{"compound": "otherwise clean AlN(10-10)", "system": "reaction GeH4(g) + NH2* → NH(GeH3)* + H2(g) (exchange with a surface group; the molecule's Ge atom gives one of its own H atoms to the leaving group, and takes the surface's) at a surface Al atom, a neighbouring N bears H, 1.23 nm² cell", "method": "transition-state theory on HSE06-D3(BJ)//r²SCAN+rVV10", "remark": "not checked against measurements; a lower path may exist; the reference surface relaxed to a lower form; the surface rearranged as it relaxed", "log10 r (r in s⁻¹ per free site), from the gas phase at 1 Torr and 1100 °C": -3.3, "log10 r (r in s⁻¹ per free site), from the gas phase at 1 Torr and 1350 °C": -1.9, "log10 r (r in s⁻¹ per free site), from the gas phase at 1 Torr and 1600 °C": -0.9, "log10(k/s⁻¹) from an intermediate at 1100 °C": 2.0, "log10(k/s⁻¹) from an intermediate at 1350 °C": 4.0, "log10(k/s⁻¹) from an intermediate at 1600 °C": 5.5}
{"compound": "hydroxylated bixbyite In2O3(111) with 3.4 bridging OH/nm²", "system": "reaction O-InMe2* + H2O2 → O-InMe(OMe)* + H2O (oxidant's insertion; following O-H* + InMe3 → O-InMe2* + CH4; the grafted In is bonded to one O and one OH of the surface), 1.78 nm² cell", "method": "transition-state theory on rev-vdW-DF2//r²SCAN+rVV10", "remark": "not checked against measurements; a higher saddle may lie on the way; a lower path may exist; other bonds change too; the barrier may be largely the molecule's release from another site", "log10 r (r in s⁻¹ per free site), from the gas phase at 1 Torr and 300 °C": 1.5, "log10 r (r in s⁻¹ per free site), from the gas phase at 1 Torr and 400 °C": 1.4, "log10 k_ads→TS (k in s⁻¹) at 100 °C": -2.7, "log10 k_ads→TS (k in s⁻¹) at 200 °C": 0.5, "log10 k_ads→TS (k in s⁻¹) at 300 °C": 2.6, "log10 k_ads→TS (k in s⁻¹) at 400 °C": 4.1}
{"compound": "α-cristobalite SiO2(101) at a hydroxyl coverage of 4.9 nm⁻² (one OH per silanol Si)", "system": "reaction Y-O-H* + SiCl4 → Y-O-SiCl3* + HCl (next cycle's ligand exchange; following O-H* + YCp3 → O-Y(C5H5)2* + CpH and then O-Y(C5H5)2* + H2O → O-Y(C5H5)(OH)* + CpH and then O-Y(C5H5)(OH)* + H2O → O-Y(OH)2* + CpH; the grafted Y is bonded to three O and one OH of the surface), 1.63 nm² cell", "method": "transition-state theory on HSE06-D3(BJ)//r²SCAN+rVV10", "remark": "r2SCAN+rVV10 missed its lab check on barriers; a barrierless path may exist; a higher saddle may lie on the way; a surface group had already gained or lost an atom, unlike in the equation; the starting fragment isn't quite the equation's", "log10 of the barrier-crossing rate in s⁻¹ per vacant site from the gas phase at 200 °C and 1 Torr": 4.5, "log10 of the barrier-crossing rate in s⁻¹ per vacant site from the gas phase at 300 °C and 1 Torr": 3.8, "log10 of the barrier-crossing rate in s⁻¹ per vacant site from the gas phase at 400 °C and 1 Torr": 3.4, "log10 surface reaction rate constant (s⁻¹, from the adsorbed state, 100 °C)": 4.5, "log10 surface reaction rate constant (s⁻¹, from the adsorbed state, 200 °C)": 6.4, "log10 surface reaction rate constant (s⁻¹, from the adsorbed state, 300 °C)": 7.6}
{"compound": "glassy GaF3", "system": "ligand transfer F* + SiCl4 → Cl* + SiFCl3, which hands Cl to a top Ga atom (originally bonded to 5 F), 1.39 nm² cell", "method": "transition-state theory on RPBE//r²SCAN+rVV10", "remark": "r2SCAN+rVV10 missed its lab check on barriers; one site of one small amorphous model", "log10 r (r in s⁻¹ per free site) from the gas phase at 1 Torr, 150 °C": -8.9, "log10 r (r in s⁻¹ per free site) from the gas phase at 1 Torr, 250 °C": -7.1, "log10 r (r in s⁻¹ per free site) from the gas phase at 1 Torr, 350 °C": -5.8}
{"compound": "Si(110) with a monolayer of H (one on each outermost Si atom)", "system": "etch step (*Si)(*SiH)2SiI + HI(g) → (*SiH)2SiI2 + *SiH (HI breaking the Si-Si back bond), 1.25 nm² cell", "method": "transition-state theory on rev-vdW-DF2//r²SCAN+rVV10", "remark": "r2SCAN+rVV10 missed its lab check on barriers", "log₁₀ of the barrier-crossing rate (s⁻¹ per free site) from the gas phase at 25 °C and 1 Torr": -31.3, "log₁₀ of the barrier-crossing rate (s⁻¹ per free site) from the gas phase at 250 °C and 1 Torr": -16.5, "log₁₀ of the barrier-crossing rate (s⁻¹ per free site) from the gas phase at 600 °C and 1 Torr": -8.5, "log10 of the elementary-step rate constant in s⁻¹ from the adsorbed state at T = 25 °C": -24.9, "log10 of the elementary-step rate constant in s⁻¹ from the adsorbed state at T = 250 °C": -8.9}
{"compound": "H-covered Si0.5Ge0.5(100) surface (2×1, 1 H on each dimer atom)", "system": "etch step (*Ge)2(*SiH)Ge• + CCl4(g) → (*Ge)2(*SiH)GeCl + CCl3(g) (the dangling bond taking Cl from CCl4), 1.22 nm² cell", "method": "transition-state theory on r²SCAN+rVV10", "remark": "this method missed its lab check on barriers; one random arrangement of the alloy; semilocal DFT tends to lower or remove radicals' barriers", "log₁₀ of the barrier-crossing rate (s⁻¹ per free site) from the gas phase at 600 °C and 1 Torr": 4.0}
{"compound": "Ge(110) with a monolayer of H (one on each outermost Ge atom)", "system": "etch step (*Ge)(*GeH)2GeF + H2O(g) → (*GeH)2GeF(OH) + *GeH (H2O breaking the Ge-Ge back bond), 1.36 nm² cell", "method": "transition-state theory on RPBE//r²SCAN+rVV10", "remark": "r2SCAN+rVV10 missed its lab check on barriers", "log₁₀ of the barrier-crossing rate (s⁻¹ per free site) from the gas phase at 25 °C and 1 Torr": -20.6, "log₁₀ of the barrier-crossing rate (s⁻¹ per free site) from the gas phase at 250 °C and 1 Torr": -10.8, "log₁₀ of the barrier-crossing rate (s⁻¹ per free site) from the gas phase at 600 °C and 1 Torr": -5.4}
{"compound": "clean, unpassivated diamond(100) (2 × 1) with non-buckled dimers", "system": "etch step NF3(g) → F (on 1 C) + NF2 (near the surface, with no covalent bond to it) (NF3 breaking its N-F bond), 1.01 nm² cell", "method": "transition-state theory on rev-vdW-DF2//r²SCAN+rVV10", "remark": "not checked against measurements; its electronic state is in doubt; r2SCAN+rVV10's magnetism here may be an artefact", "log₁₀ of the barrier-crossing rate (s⁻¹ per free site) from the gas phase at 25 °C and 1 Torr": 0.0, "log₁₀ of the barrier-crossing rate (s⁻¹ per free site) from the gas phase at 250 °C and 1 Torr": 1.1, "log₁₀ of the barrier-crossing rate (s⁻¹ per free site) from the gas phase at 600 °C and 1 Torr": 1.9, "log10 of the elementary-step rate constant in s⁻¹ from the adsorbed state at T = 25 °C": 8.1, "log10 of the elementary-step rate constant in s⁻¹ from the adsorbed state at T = 250 °C": 9.8}
{"compound": "glassy HfF4", "system": "ligand transfer F* + HBr → Br* + HF, which hands Br to a top Hf atom (originally bonded to 6 F), 1.39 nm² cell", "method": "transition-state theory on rev-vdW-DF2//r²SCAN+rVV10", "remark": "r2SCAN+rVV10 missed its lab check on barriers; one site of one small amorphous model; the products lie above the transition state", "log10 r (r in s⁻¹ per free site) from the gas phase at 1 Torr, 150 °C": 1.9, "log10 r (r in s⁻¹ per free site) from the gas phase at 1 Torr, 250 °C": 1.9, "log10 r (r in s⁻¹ per free site) from the gas phase at 1 Torr, 350 °C": 2.0, "log10 k_ads→TS (s⁻¹) at 150 °C, adsorbed state as reactant": 8.6, "log10 k_ads→TS (s⁻¹) at 250 °C, adsorbed state as reactant": 9.4, "log10 k_ads→TS (s⁻¹) at 350 °C, adsorbed state as reactant": 10.0}
{"compound": "otherwise H-passivated 3C-SiC(001)-2×1", "system": "reaction SiH3CH3(g) → SiH2CH3* + H* (dissociative adsorption) at the two atoms of one dimer (bare Si and bare Si), 1.52 nm² cell", "method": "transition-state theory on HSE06-D3(BJ)//r²SCAN+rVV10", "remark": "r2SCAN+rVV10 missed its lab check on barriers", "log10 r (r in s⁻¹ per free site), from the gas phase at 1 Torr and 1100 °C": 4.2, "log10 r (r in s⁻¹ per free site), from the gas phase at 1 Torr and 1350 °C": 3.9, "log10 r (r in s⁻¹ per free site), from the gas phase at 1 Torr and 1600 °C": 3.7, "log10 k_ads→TS (k in s⁻¹) at 1100 °C": 12.1, "log10 k_ads→TS (k in s⁻¹) at 1350 °C": 12.1, "log10 k_ads→TS (k in s⁻¹) at 1600 °C": 12.2}
{"compound": "F-covered monoclinic HfO2(-111), 18.3 F atoms/nm²", "system": "ligand transfer F* + B(OCH3)3 → OCH3* + BF(OCH3)2, which hands OCH3 to a top Hf atom (originally bonded to 5 F and 3 O), 1.31 nm² cell", "method": "transition-state theory on r²SCAN+rVV10", "remark": "this method missed its lab check on barriers; a higher saddle may lie on the way; the barrier may be largely the molecule's release from another site; the starting site has a lower form; the surface is metastable, as it has a lower form", "log10 r (r in s⁻¹ per free site) from the gas phase at 1 Torr, 150 °C": -1.3, "log10 r (r in s⁻¹ per free site) from the gas phase at 1 Torr, 250 °C": -1.2, "log10 r (r in s⁻¹ per free site) from the gas phase at 1 Torr, 350 °C": -1.0, "log10 k_ads→TS (s⁻¹) at 150 °C, adsorbed state as reactant": 2.5, "log10 k_ads→TS (s⁻¹) at 250 °C, adsorbed state as reactant": 4.6, "log10 k_ads→TS (s⁻¹) at 350 °C, adsorbed state as reactant": 6.1}
{"compound": "anatase TiO2 (101) surface without adsorbates", "system": "etch step F2(g) → F (on 1 O) + F (on 1 Ti) (F2 breaking its F-F bond), 1.16 nm² cell", "method": "transition-state theory on rev-vdW-DF2//r²SCAN+rVV10", "remark": "not checked against measurements", "log₁₀ of the barrier-crossing rate (s⁻¹ per free site) from the gas phase at 250 °C and 1 Torr": 4.7, "log₁₀ of the barrier-crossing rate (s⁻¹ per free site) from the gas phase at 600 °C and 1 Torr": 4.1}
{"compound": "clean Rh(111)", "system": "reaction NH3 → NH2* + H* (dissociative adsorption), 0.99 nm² cell", "method": "transition-state theory on r²SCAN+rVV10", "remark": "this method missed its lab check on barriers; r2SCAN+rVV10's magnetism here may be an artefact", "log10 r (r in s⁻¹ per free site), from the gas phase at 1 Torr and 300 °C": 1.5, "log10 r (r in s⁻¹ per free site), from the gas phase at 1 Torr and 400 °C": 1.6, "log10 k_ads→TS (k in s⁻¹) at 100 °C": -4.3, "log10 k_ads→TS (k in s⁻¹) at 200 °C": -0.8, "log10 k_ads→TS (k in s⁻¹) at 300 °C": 1.5, "log10 k_ads→TS (k in s⁻¹) at 400 °C": 3.1}
{"compound": "InP(001)-2×4 mixed-dimer surface, clean", "system": "reaction Bi(CH3)3(g) → Bi(CH3)2* + CH3* (dissociative adsorption; Bi(CH3)2 goes to the In atom and CH3 to the P atom) at the two atoms of one dimer (bare In and bare P), 2.77 nm² cell", "method": "transition-state theory on r²SCAN+rVV10", "remark": "this method missed its lab check on barriers", "log10 of the barrier-crossing rate in s⁻¹ per vacant site from the gas phase at 400 °C and 1 Torr": -10.2, "log10 of the barrier-crossing rate in s⁻¹ per vacant site from the gas phase at 550 °C and 1 Torr": -7.9, "log10 of the barrier-crossing rate in s⁻¹ per vacant site from the gas phase at 700 °C and 1 Torr": -6.4, "log10 surface reaction rate constant (s⁻¹, from the adsorbed state, 400 °C)": -3.1, "log10 surface reaction rate constant (s⁻¹, from the adsorbed state, 550 °C)": -0.3, "log10 surface reaction rate constant (s⁻¹, from the adsorbed state, 700 °C)": 1.7}
{"compound": "GaN(0001)-(2×2)-Ga_ad, clean surface", "system": "reaction SiH2Cl2(g) → SiH2Cl* + Cl* (dissociative adsorption; SiH2Cl goes to the Ga adatom and Cl to the Ga rest atom) at an adatom and the nearest rest atom (bare Ga and bare Ga), 1.05 nm² cell", "method": "transition-state theory on RPBE//r²SCAN+rVV10", "remark": "r2SCAN+rVV10 missed its lab check on barriers", "log10 r (r in s⁻¹ per free site), from the gas phase at 1 Torr and 700 °C": -1.7, "log10 r (r in s⁻¹ per free site), from the gas phase at 1 Torr and 900 °C": -1.1, "log10 r (r in s⁻¹ per free site), from the gas phase at 1 Torr and 1100 °C": -0.7}
{"compound": "clean (110) facet of GaAs", "system": "etch step CHF3(g) → CHF2 (on 1 As) + F (on 1 Ga) (CHF3 breaking its C-F bond), 1.35 nm² cell", "method": "transition-state theory on r²SCAN+rVV10", "remark": "not checked against measurements", "log₁₀ of the barrier-crossing rate (s⁻¹ per free site) from the gas phase at 25 °C and 1 Torr": -13.9, "log₁₀ of the barrier-crossing rate (s⁻¹ per free site) from the gas phase at 250 °C and 1 Torr": -7.2, "log₁₀ of the barrier-crossing rate (s⁻¹ per free site) from the gas phase at 600 °C and 1 Torr": -3.3, "log10 of the elementary-step rate constant in s⁻¹ from the adsorbed state at T = 25 °C": -8.2, "log10 of the elementary-step rate constant in s⁻¹ from the adsorbed state at T = 250 °C": 0.2, "log10 of the elementary-step rate constant in s⁻¹ from the adsorbed state at T = 600 °C": 4.8}
{"compound": "hydroxylated rutile SnO2(110) with 4.7 terminal OH and 4.7 μ-OH per nm²", "system": "reaction OH* + H2O2 → OOH* + H2O (surface group's replacement), 1.29 nm² cell", "method": "transition-state theory on HSE06-D3(BJ)//r²SCAN+rVV10", "remark": "not checked against measurements; a lower path may exist; sensitive to the slab's thickness", "log10 r (r in s⁻¹ per free site), from the gas phase at 1 Torr and 100 °C": -7.2, "log10 r (r in s⁻¹ per free site), from the gas phase at 1 Torr and 200 °C": -5.5, "log10 r (r in s⁻¹ per free site), from the gas phase at 1 Torr and 300 °C": -4.3, "log10 r (r in s⁻¹ per free site), from the gas phase at 1 Torr and 400 °C": -3.5, "log10 k_ads→TS (k in s⁻¹) at 100 °C": -3.4, "log10 k_ads→TS (k in s⁻¹) at 200 °C": -0.1}
{"compound": "β-phase Si3N4(0001) with mixed surface termination, 6.0 NH2 plus 6.0 NH per nm²", "system": "etch step (*N)HfF3 + HCl(g) → *NH + HfClF3(g) (HCl breaking the last Hf-N back bond; once the site has reacted with 2 HF; Hf in place of the reacting Si atom; the site also has a dative bond to *NH2), 1.50 nm² cell", "method": "transition-state theory on rev-vdW-DF2//r²SCAN+rVV10", "remark": "r2SCAN+rVV10 missed its lab check on barriers; a higher saddle may lie on the way", "log10 r (r in s⁻¹ per free site) from the gas phase at 1 Torr, 250 °C": -4.8, "log10 r (r in s⁻¹ per free site) from the gas phase at 1 Torr, 600 °C": -2.1, "log10 k_ads→TS (s⁻¹) at 25 °C, adsorbed state as reactant": -13.1, "log10 k_ads→TS (s⁻¹) at 250 °C, adsorbed state as reactant": -2.1, "log10 k_ads→TS (s⁻¹) at 600 °C, adsorbed state as reactant": 3.8}
{"compound": "ZrO2(-111) (monoclinic phase, bare surface)", "system": "etch step NF3(g) → 2 F (each on 1 Zr) + F (on 2 Zr) + N (on 1 O), which forms NO, with the surface's Zr-O and Zr-O parted, where the NO is held as a cation (NF3 breaking its N-F bond), 1.33 nm² cell", "method": "transition-state theory on HSE06-D3(BJ)//r²SCAN+rVV10", "remark": "not checked against measurements", "log10 r (r in s⁻¹ per free site) from the gas phase at 1 Torr, 25 °C": -3.4, "log10 r (r in s⁻¹ per free site) from the gas phase at 1 Torr, 250 °C": -1.3, "log10 r (r in s⁻¹ per free site) from the gas phase at 1 Torr, 600 °C": 0.1, "log10 k_ads→TS (s⁻¹) at 25 °C, adsorbed state as reactant": 2.1, "log10 k_ads→TS (s⁻¹) at 250 °C, adsorbed state as reactant": 6.4, "log10 k_ads→TS (s⁻¹) at 600 °C, adsorbed state as reactant": 8.8}